DFT results

At the r²SCAN on r²SCAN+rVV10 geometries level, a surface Ge atom (bonded to H and 2 Ge, and to Ga of the adsorbate; 0.2 Å above the adsorbate-free surface's top heavy atom) beside reacted GaMe3 (split into C2H6Ga (on Ge) and CH3 (on Ge)) on dimerized Ge(100) (2×1) with a monolayer of H, one on each dimer atom (adsorbate coverage of 0.78 per nm²) (remark: other products may be lower) shows a ground-state QTAIM charge of Ge of 0.14 e and a final-state Bader charge of Ge, including the core-hole charge of -0.09 e.